crystal, space group, system, functional, remark, formation enthalpy [eV per atom]
Ir3LuB2, P6/mmm, -, SCAN, -, -0.79
AgNaSe, P4/nmm, superlattice with 1/1 periodicity, SevenNet-l3i5 (machine-learned potential), -, -0.55
Ni2GeSi, Pmn21, -, DFT-PBE, -, -0.40
BaCaAl4Pb2Si2, P3m1, 1 + 1 superlattice, DFT-PBE, -, -0.14
MoVTi, Imma, -, DFT-PBEsol, -, 0.24
PbGePAs, Cm, -, PET-OMat-S (machine-learned potential), -, 0.12
Ni2Co2Si3Ge, Pm, superlattice with 1/1 periodicity, DFT-PBEsol, doubtful: it includes the strain energy of another functional's geometry, -0.53
GeC3, P-4m2, -, PET-MAD-S 1.6 (machine-learned potential), -, 0.84
Sn5PbLaCa, Pmm2, superlattice with 1/1 periodicity, DFT-PBE, doubtful: it includes the strain energy of another functional's geometry, -0.45
Al4NiRhCu2, Pmm2, -, DFT (r2SCAN), -, -0.58
PdNiPt2Si4, Pm, superlattice with 2/2 periodicity, DFT-PBE, -, -0.58
SbNbC2, P63mc, -, r²SCAN+D3(BJ), -, 0.62
silver aluminum ditelluride, P3m1, -, PET-MAD-S 1.6 (machine-learned potential), -, -0.33
SrBaHf2O6, P4/mmm, -, WC, doubtful: it includes the strain energy of another functional's geometry, -3.57
TiHfCN, P3m1, -, DFT-PBEsol, doubtful: it includes the strain energy of another functional's geometry, -1.26
Cr2Ti2CN3, Cmm2, superlattice with 2/2 periodicity, DFT (LDA), doubtful: it includes the strain energy of another functional's geometry, -1.27